Task: estimate the r2SCAN+rVV10 result for AlN(0001), with OH on three in four of the top Al atoms and H2O on the rest, after adsorbing 4.0 HCl per nm² (1.00 nm² cell) (remark: a rebuilt layer, which a real surface needn't reach; from a provisional projection; the polar slab has an unscreened field; the starting surface has a lower form).
Answer: pre-modification mean ICOHP of the back bonds to Al that survive, at surface N that becomes bonded to 1 added H -5.71 eV and mean ICOHP of the intact N–Al back bonds after modification, for surface N bonded to 1 added H -5.58 eV